{"compound": "CH2CH/Ru(0001)", "method": "rev-vdW-DF2", "shortest bond from adsorbate C to surface Ru [Å]": 2.04, "shortest bond from adsorbate H to surface Ru [Å]": 1.86, "longest C-H bond length within the adsorbate [Å]": 1.20, "C-C bond length within the adsorbate [Å]": 1.43}
{"compound": "pyrrole adsorbed on bare RuAl(110)", "system": "coverage 1.00 per nm², intact", "method": "rev-vdW-DF2", "shortest bond from adsorbate C to surface Ru [Å]": 2.18}
{"compound": "Ru(C6H6)(chd) adsorbed on Ru/Si-terminated CsCl-type RuSi(110)", "system": "chd: 1,3-cyclohexadiene", "method": "rev-vdW-DF2", "shortest bond from adsorbate C to surface Ru [Å]": 2.41, "shortest bond from adsorbate H to surface Ru [Å]": 1.95, "longest Ru-C bond length within the adsorbate [Å]": 2.27, "longest C-C bond length within the adsorbate [Å]": 1.54, "C-H bond length within the adsorbate [Å]": 1.14}